Simulation summary

| crystal | symmetry | case | method | remark | result |
|---|---|---|---|---|---|
| Σ19 (532)[-111] symmetric tilt grain boundary in fcc Au | - | - | DFT-PBEsol | the same calculation in r2SCAN missed its lab check | specific grain boundary energy 0.497 J m-2 |
| Al3Os2 | I4/mmm | Al-on-Os antisite defect | DFT-r2SCAN | - | ΔV_rel, 245-site supercell 3.8 Å3; d_min(defect–Al) 2.68 angstrom; off-center displacement of the Al defect atom 0.15 angstrom; Bader charge of the Al defect atom 0.83 e |